Calculated properties

r2SCAN+rVV10 gives As₂SeS₂ in P2₁/c an elastic modulus c11 of 21.5 GPa, an elastic modulus c12 of 9.4 GPa, an elastic modulus c13 of 18.4 GPa, an elastic modulus c22 of 38.8 GPa, an elastic modulus c23 of 15.0 GPa and an elastic modulus c33 of 65.1 GPa.
r²SCAN gives KNa₂BO₃ in Pmmn an elastic modulus c11 of 148 GPa, an elastic modulus c12 of 33.4 GPa, an elastic modulus c13 of 9.3 GPa, an elastic modulus c22 of 79.6 GPa, an elastic modulus c23 of 36.9 GPa and an elastic modulus c33 of 106 GPa.